Computed values

Crystal; Symmetry; Case; Functional; Remark; Isotropic part of the zinc-67 hyperfine coupling [MHz]; ⁶⁷Zn anisotropic hyperfine constant b (A∥ = a + 2b) [MHz]
wurtzite ZnO; P6_3mc; v_Zn center, charge +1, spin 3/2, about C3v symmetry, nucleus: Zn with 4 O at 1.94 to 2.00 Å, 2.0 Å from the atom with the most spin, mean of 6 alike; DD-PBE0 on HSE06 geometries; the isotropic part lacks core polarization; -6.30; -0.63